Task: estimate the DFT (r2SCAN) result for Er on W's site in WO3 (space group P21/c).
Answer: number of unpaired spins in the +1 charge state (4f electrons not counted) 0.0, number of unpaired spins in the 0 charge state (4f electrons not counted) 1, number of unpaired spins in the -1 charge state (4f electrons not counted) 0.0 and number of unpaired spins in the -3 charge state (4f electrons not counted) 0.0